When neutral antisite Mn on the Yb sublattice in spinel Yb2MnSe4 (28-atom cell) is calculated with DFT-PBEsol (remark: doubtful), the mean density of states in a window of roughly ±0.4 eV centred on EF is 2.336 states/eV per atom and the total spin moment ms of the cell is 17 μB.